HSE06+D3 predicts that Sb2Se4SnTe (P1) has an E_mix (ref. Sb2SnSe5 and Sb2SnTe5, both P1) of 7.507 meV per atom.